crystal, space group, system, functional, remark, result, experiment
NiPt, Pmma, -, PBEsol+DMFT, -, calculated energy gap 0.00 eV, "Pt0.5Ni0.5 (alloy, disordered fcc, Fm-3m): band gap = 0 eV (a metal, no gap)"
TiFe4In, F-43m, -, r2SCAN meta-GGA, doubtful, density of states within about 0.2 eV of the Fermi energy 0.806 states/eV per atom; spin polarization around the Fermi energy -34.42 %; modulus of rigidity (Hill average) 80.46 GPa; E_VRH 197.8 GPa; elastic stiffness constant C11 207.3 GPa; elastic stiffness constant C12 79.04 GPa, -
W2Co3Ag3, Amm2, shear strain of +0.75% between the [100] and [001] directions, r2SCAN meta-GGA, -, density of states within about 0.2 eV of the Fermi energy 0.965 states/eV per atom; elastic strain energy 0.120 meV/atom; τ 0.383 GPa, -
GeBiSbTe4, -, "2D sheet, in-plane strain: +1.2%, biaxial", GGA-PBEsol, -, elastic strain energy 1.899 meV/atom; mean normal membrane stress (tension positive) 1.265 N/m, -